DFT results

Q: What does r²SCAN+rVV10 + harmonic transition-state theory on rescaled r²SCAN geometries and vibrations give for bromine diffusing interstitially in tantalum nitride in P$\bar{6}$2m (at rest Br takes a site of N and pushes that atom out, in the fastest direction, along [001], under 1 bar each of HBr and H2, as if the solution stayed dilute and no compound formed) (remark: not checked against measurements; the small cell strains the interstitial, raising its energy; the small cell strains the saddle, raising its energy; one saddle of the network is mostly a move of host atoms, with an assumed prefactor; a lower path may have been missed)?
A: The log₁₀[Φ/(atoms m⁻¹ s⁻¹)] at 100 °C is -162.0, the log₁₀[Φ/(atoms m⁻¹ s⁻¹)] at 400 °C is -82.2 and the log₁₀[Φ/(atoms m⁻¹ s⁻¹)] at 800 °C is -45.2.

Q: What does RPBE + harmonic transition-state theory on rescaled r²SCAN geometries and vibrations give for boron diffusing interstitially in ruthenium dioxide in P4$_{2}$/mnm (in the fastest direction, along [001], under 1 bar each of B2H6 and H2, as if the solution stayed dilute and no compound formed) (remark: not checked against measurements; run without spin, though r2SCAN would give the crystal moments; beyond the dilute limit, so only a formal value)?
A: The log₁₀[Φ/(atoms m⁻¹ s⁻¹)] at 100 °C is 34.3, the log₁₀[Φ/(atoms m⁻¹ s⁻¹)] at 400 °C is 31.3 and the log₁₀[Φ/(atoms m⁻¹ s⁻¹)] at 800 °C is 30.0.

Q: What does RPBE + harmonic transition-state theory on rescaled r²SCAN geometries and vibrations give for hydrogen diffusing interstitially in Nb$_{4}$N$_{3}$ in I4/mmm (no tunneling, in the fastest direction, within the (001) plane, under 1 bar of H2, as if the solution stayed dilute and no compound formed) (remark: not checked against measurements; a lower path may have been missed)?
A: The log₁₀[Φ/(atoms m⁻¹ s⁻¹)] at 800 °C is 6.4.